According to HSE06, Ta substituting for Sr in tetragonal SrHfO3 (I4/mcm) (1 in 8) (remark: doubtful: it includes the strain energy of another functional's geometry) has a substitution energy of 7.15 eV.
At the r2SCAN level, Pd-site Pt (site 1 of 4) in Ca2Pd9Bi intermetallic (P4/mmm) (1-in-18 replacement) shows a substitution energy of 0.23 eV.
According to r2SCAN+rVV10, Fe substituting for Si (site 1 of 2) in B3Si (Imma) (1 in 8) has a substitution energy of 2.36 eV.
According to rVV10, Ga substituting for C (site 3 of 4) in AgC4NH3I (P-1) (1 in 16) has a substitution energy of 2.45 eV.